{"compound": "gaseous VCpF⁻", "system": "quintet, anion of: (cyclopentadienyl)fluorovanadium", "method": "r²SCAN-D4//ωB97X-D3(BJ)", "remark": "the singlet is spin-contaminated, so the true gap may differ much; a ground state's spin is unsure; the ion is at best metastable", "singlet energy relative to the quintet (without ZPE) [eV]": 0.48}